Calculated properties

a collision-limit estimate on CCSD(T)//PBE0-D3(BJ) gives the gas-phase reaction Ru(C6H6)(dmbd) → Ru(C6H6) + dmbd (dmbd: 2,3-dimethylbutadiene) (remark: not checked against measurements) a log10 of an upper bound on the high-pressure rate constant in s⁻¹ (200 °C) of -21.6, a log10 of an upper bound on the high-pressure rate constant in s⁻¹ (300 °C) of -14.3 and a log10 of an upper bound on the high-pressure rate constant in s⁻¹ (400 °C) of -9.3.
optB88-vdW//rev-vdW-DF2 predicts that N2 adsorbed on Ir(111) precovered with 13.6 F per nm² (1.03 nm² cell) (remark: the same calculation in rev-vdW-DF2 missed its lab check on clean surfaces) has an adsorption energy (negative if bound) of -1.04 eV and a change in adsorption energy from the clean surface (positive if weaker) of -0.44 eV.
scalar-relativistic r2SCAN predicts that an isolated pair of neutral Ca and Rb atoms (lowest electronic state found, spin-unrestricted) has a net number of unpaired spins (2 Å apart) of 1, a net number of unpaired spins (2.2 Å apart) of 1, a net number of unpaired spins (2.4 Å apart) of 1, a net number of unpaired spins (2.6 Å apart) of 1, a net number of unpaired spins (2.8 Å apart) of 1 and a net number of unpaired spins (3 Å apart) of 1.
PBEsol (partly with r2SCAN force constants) + T-matrix and Boltzmann transport gives Zr_B in cubic AsB in No. 216 (charge state +1, off-center Zr, free-carrier scattering neglected, defect concentration 1×10²⁰ cm⁻³) (remark: the same calculation in r2SCAN missed its lab check on dopants that give free carriers; from a small supercell, whose images affect the defect strongly) a lattice thermal conductivity at 300 K (with only the defect's mass change) of 186 W/(m K) and a lattice thermal conductivity at 300 K (with only the defect's force-constant change) of 111 W/(m K).
HSE06-D3(BJ)//r2SCAN+rVV10 predicts that the reaction SiH3Me → SiH2Me* + H* (opening one of the surface's Si-Ge bonds; SiH3Me = methylsilane) on H/Si0.5Ge0.5(100)-(2×1) (two H per dimer, one on each atom) (surface cell area 1.22 nm²) (remark: not checked against measurements; one random arrangement of the alloy) has a reaction energy (from the separated reactants to the adsorbed products) of -0.42 eV.
RPBE + a wind-force scattering model gives the jump of one host Ir atom into a neighboring Ir vacancy in IrSi in Pnma (3.04 Å jump with fractional vector 0, -0.5, -0.41) (remark: the same calculation in r2SCAN missed its lab check; the crystal distorts easily, so it may depend on the cell; may depend on the cell's size; its sign is often wrong in transition metals) an electron-wind coefficient K, the wind's effective charge times the resistivity (negative if pushed along the electron flow) (current along the jump) of 193 μΩ cm.
LAK ΔSCF on r2SCAN geometries gives a metal with a share of the trapped electrons at interstitial H (charge -1; with two electrons trapped on metals) in a-InGaZnO (In:Ga:Zn = 1:3:2) (remark: not checked against measurements; a learned potential made the glass; without the cell's charged background, about 0.2 eV higher per unit of positive charge; some sites include a lasting rearrangement of the glass; most sites are probably less stable than at charge +1) a core-level Ga 2p binding-energy shift (relative to its element's mean in the defect-free film, mean over 15 sites where that is Ga) of -0.49 eV, a core-level Ga 2p binding-energy shift (relative to its element's mean in the defect-free film, lowest of 15 sites where that is Ga) of -0.99 eV, a core-level Ga 2p binding-energy shift (relative to its element's mean in the defect-free film, highest of 15 sites where that is Ga) of 0.05 eV, a core-level Zn 2p binding-energy shift (relative to its element's mean in the defect-free film, mean over 4 sites where that is Zn) of -0.04 eV, a core-level Zn 2p binding-energy shift (relative to its element's mean in the defect-free film, lowest of 4 sites where that is Zn) of -0.47 eV and a core-level Zn 2p binding-energy shift (relative to its element's mean in the defect-free film, highest of 4 sites where that is Zn) of 0.13 eV.
ωB97M-V//ωB97X-D3(BJ) gives the reaction SiH2(OH)(g) → SiH2(g) + OH(g) (remark: not checked against measurements) a bond dissociation energy at 0 K of 4.12 eV.
harmonic transition-state theory on rev-vdW-DF2 predicts that the reaction SiH3SiH2SiH2* → SiH3SiH2* + SiH2* on Si/Ti-terminated C54-TiSi2(131) (axes a < b < c) (remark: this method missed its lab check on barriers; a bond is so stretched that an adsorbate may be little more than its pieces; the barrier may be too low, as DFT didn't follow the whole path) has a log10 of the forward rate constant in s⁻¹ (200 °C) of 5.2, a log10 of the forward rate constant in s⁻¹ (300 °C) of 6.6 and a log10 of the forward rate constant in s⁻¹ (400 °C) of 7.6.
PBEsol ΔSCF on r2SCAN+rVV10 geometries predicts that a surface O atom (bonded to Si, and to Hf of the adsorbate; 0.1 Å above the adsorbate-free surface's top heavy atom) beside the adsorbed product of the step O-H* + HfCp2Me2 → O-Hf(C5H5)2Me* + CH4 on low-cristobalite SiO2 (101) facet terminated by single silanols at 4.9/nm² (surface concentration Γ = 0.61 nm⁻²) (remark: its lab check passed, but had no case like this; the product may have lower forms) has a core-level O 1s binding energy (from the vacuum level of the adsorbate-free surface, calibrated to one measured line) of 536.62 eV and a core-level O 1s binding-energy shift (relative to the substrate's own line) of -1.32 eV.
rev-vdW-DF2 predicts that the splitting of Nb(CH3O)2* into Nb(CH3O)* and CH3O* on the NbSi2(10-12) surface with silicon as the outermost layer (remark: the saddle has no imaginary mode on a rigid slab) has a Nb-O distance in the transition state (breaking bond) of 2.99 Å, a net Bader charge on the adsorbate in the transition state of -0.04 e and a zero-point correction to the forward barrier of -0.01 eV.
ωB97X-D3(BJ) predicts that the activated complex in the gas-phase reaction between MoO2Br2 and Si(OSiH3)3 yielding MoO2Br and SiBr(OSiH3)3 (doublet path; second reactant: a molecular model of an E′ centre, which is a threefold Si with an unpaired electron; surface modeled: silica) has a Mo-Br distance (breaking bond) of 2.40 Å, a Mo-Br Mayer bond order (breaking bond) of 0.97, a Si-Br distance (forming bond) of 2.97 Å and a Si-Br Mayer bond order (forming bond) of 0.20.
rev-vdW-DF2 on r2SCAN+rVV10 geometries gives one Pt atom on a substrate-free 1T-TiS2 single layer with an isolated S vacancy in the upper atomic plane of S (remark: not checked against measurements) a barrier to pass through the sheet from where it lands (from above) of 1.82 eV and a barrier to pass through the sheet from where it lands (from below) of 1.37 eV.
ωB97X-D3(BJ) predicts that gaseous Y(EtCp)⁻ (doublet, anion of: (ethylcyclopentadienyl)yttrium) has a zero-point energy of 3.776 eV.
PBEsol on rescaled r2SCAN geometries gives the bound O–vacancy pair, with the vacancy on the Ni site, in Ni3Si in No. 221 (remark: not checked against measurements) a log10 of the vacancies per host atom needed to trap half of the O (100 °C) of -21.8, a log10 of the vacancies per host atom needed to trap half of the O (400 °C) of -12.6 and a log10 of the vacancies per host atom needed to trap half of the O (800 °C) of -8.3.
RPBE at r2SCAN's lattice gives interstitial B in 4H-SiC in P63mc (4H polytype, charge +3, C3v symmetry, local vibrational mode: the 2nd highest of 2, 2-fold degenerate, in a phonon gap) (remark: its lab check passed, but had no case like this) a harmonic wavenumber of 649 cm-1.
r2SCAN on HSE06 geometries predicts that N_i in wurtzite GaN (charge +1, spin 1, about Cs symmetry, nucleus: Ga with 4 N at 1.92 to 1.95 Å, 4.56 Å from the atom with the most spin, mean of 2 alike) has a quadrupole coupling eQVzz/h of ⁶⁹Ga of -7.02 MHz and a net spin on the atom (in its Voronoi cell) of 0.004 electrons.
r²SCAN predicts that a Zn atom (bonded to 4 O; 3.69 Å from the defect) at interstitial H (charge +1; as a hydroxyl; nearest metals Zn at 2.3 Å, Ga at 2.4 Å, Ga at 2.8 Å, Zn at 3.0 Å and Zn at 3.1 Å) in amorphous Ga-Zn-O with Ga:Zn = 1:2 (remark: such values missed their lab check; a learned potential made the glass; includes a lasting rearrangement of the glass) has a quadrupole coupling C_Q of ⁶⁷Zn of -16.6 MHz and a field-gradient asymmetry η of 0.73.
ωB97M-V/SMD//B3LYP-D4 gives the second transition state in the aqueous cleavage of the Mo-O bond of MoO2(OH)-OMoO2OH (a cluster model of MoO3) by H2O2 (keeping its O-O bond) (3 further explicit waters, etchant at 1 mol/L, a path on which the metal first binds the new group; at this point: H transfer) a Mo-O Wiberg bond order (bond to the leaving group) of 0.52, an intrinsic atomic orbital charge on the central Mo of 1.92 e and an intrinsic atomic orbital charge on the leaving O of -0.84 e.
r²SCAN gives an O atom (bonded to 2 In and 2 Ga; 3.06 Å from the defect) at an O vacancy (charge 0; the missing O was bonded to 1 In, 1 Ga and 1 Zn; nearest metals In at 1.4 Å, Ga at 1.6 Å, Zn at 2.3 Å, Zn at 2.8 Å and Zn at 3.0 Å) in a-InGaZnO4 (remark: such values missed their lab check; a learned potential made the glass) a quadrupole coupling C_Q of ¹⁷O of -1.90 MHz and a field-gradient asymmetry η of 0.58.
CCSD(T)//ωB97X-D3(BJ) predicts that gaseous CoOF (name: fluorooxocobalt) (remark: not checked against measurements; a ground state's spin is unsure) has an adiabatic ionization energy of 11.63 eV.
ωB97X-D3(BJ) gives gaseous Zr(OtBu)⁺ (triplet, cation of: (tert-butoxo)zirconium) a Hirshfeld charge on the Zr atom of 0.93 e, a Hirshfeld charge on the tert-butoxo ligand of 0.07 e, a Hirshfeld spin population on the Zr atom of 1.98 and a Hirshfeld spin population on the tert-butoxo ligand of 0.02.
DD-PBE0 on HSE06 geometries gives Al_Si-Cr_i in diamond cubic Si in No. 227 (charge +1, spin 2, about Cs symmetry, nucleus: Si with 4 Si at 2.33 to 2.36 Å, 4.88 Å from the atom with the most spin) (remark: the isotropic part lacks core polarization) an isotropic ²⁹Si hyperfine coupling a of -6.62 MHz and an axial ²⁹Si hyperfine coupling b (A∥ = a + 2b) of -0.76 MHz.
RPBE predicts that the coincidence interface of Ir(111) with N-terminated TiN(111) (16:13 coincidence cell, rotation angle 13.9°, TiN strained by 0.8% and 0.8%) (remark: the same calculation in r2SCAN missed its lab check; an idealized interface) has a work of adhesion of 1.18 J/m² and a work of separation (each face keeping its interfacial atoms) of 1.77 J/m².